Calculated properties

Calculations on MoCl4* + Si* → MoCl3* + SiCl* on Mo(321) with harmonic transition-state theory on r2SCAN+rVV10//rev-vdW-DF2 (remark: the same calculation in rev-vdW-DF2 missed its lab check on barriers; close to its periodic image, so may depend on the cell's size; a reactant or product has no intact minimum) yield a log10(kf/s⁻¹) at 200 °C, per site at unit coverages of -4.3, a log10(kf/s⁻¹) at 300 °C, per site at unit coverages of -1.4 and a log10(kf/s⁻¹) at 400 °C, per site at unit coverages of 0.7.

Calculations on the reaction H2O* + F* → HF* + OH* on Ru(0001) with harmonic transition-state theory on rev-vdW-DF2 (remark: this method missed its lab check on barriers; a lower minimum lies just before the saddle) yield a log10(kf/s⁻¹) at 200 °C, per site at unit coverages of 10.1, a log10(kf/s⁻¹) at 300 °C, per site at unit coverages of 10.5 and a log10(kf/s⁻¹) at 400 °C, per site at unit coverages of 10.9.